DFT results

With r2SCANh, we obtain for ScGa11Al4P16 [I-42m] a calculated E_gap of 2.25 eV.

Calculations on Y2Te2S [Fddd] with r2SCAN+rVV10 yield a volumetric mass density of 4.97 g cm⁻³, an E_hull (compound itself excluded from the hull) of 25 meV per atom and an E_coh per atom of 5.26 eV atom⁻¹.

Calculations on Cu on Zn's site in MgZnSi2As4 [I-4] with the study of a defect (r2SCAN, against HSE06's band edges, with one trapped carrier's self-interaction removed) yield an E_f(defect) at EF = (EV + EC)/2 for the most favorable chemical potentials of 0.06 eV.

With r2SCAN+rVV10, we obtain for Sc11Ni4Cu9 [Cmmm] a net magnetic moment μ of 0.00 μB/atom.

With NEVPT2, we obtain for AgHg2AlTe4 [I-42m] a Co²⁺ ⁴T_1(F) absorption band energy of 0.678 eV and an energy of the ⁴T_1(⁴P) absorption band of Co²⁺ of 2.26 eV.

Calculations on the (211) surface plane of MnSn2 [I4/mcm] with r²SCAN yield a workfunction of 4.21 eV.

With r2SCAN+rVV10, we obtain for the (310) surface plane of Ba4HfTi3O12 [I4mm] (remark: from the mean of two faces 0.7 eV apart; a learned potential puts a cut that couldn't be used 0.15 J/m² lower; the crystal distorts in a learned potential) a χ (semilocal DFT) of 3.07 eV and a semilocal ionization energy of 5.59 eV.

With r2SCAN, against HSE06's band edges, we obtain for Cu in an interstitial position in Cd2OSe [I-42d] an ionization energy of the deepest defect level, measured from the nearer band edge of 0.09 eV.

With HSE, we obtain for YAgTe2 [P-421m] a calculated Eg^dir of 1.49 eV.

Calculations on the (310) surface of As2TeS6 [C2/m] with r2SCAN+D4 (remark: perhaps lowered by a distortion) yield a specific surface energy of 0.16 J m⁻².

Calculations on Sn2(BF4)F3 [P21/c] with r2SCAN+rVV10 yield a calculated E_gap of 4.79 eV.

Calculations on Ti3AlN [P4/mbm] with r²SCAN yield an average volume per atom of 13.9 Å³/atom.